| Formula | Symmetry | System | experiment | Functional | Enthalpy of formation [eV atom⁻¹] |
|---|---|---|---|---|---|
| BaMg2O3 | Immm | spin-unpolarized | - | r2SCAN | -2.82 |
| beta-Sn | I41/amd | - | Sn (gray, Fd-3m): formation enthalpy = -0.5 kcal/mol (298 K) | r2SCAN | 0.13 |
| Li2Ga3SbO8 | P4332 | - | - | r2SCAN | -2.04 |
| LuAl7Si16O40(O2)4 | P1 | - | - | r²SCAN+rVV10 | -2.90 |